DFT results

When the (101) surface of orthorhombic tricopper silicide [Pmmn, orthorhombic] is calculated with DFT-r2SCAN, the γ$_{surf}$ is 1.29 J m-2.